Simulation summary

Task: estimate the r²SCAN result for RhMgSm4 (space group F-43m, cubic).
Answer: volume 28 Å^3/atom

Q: What does r²SCAN give for La8Co2Ag3 (space group C2/m)?
A: The computed VBM–CBM gap is 0.0 eV.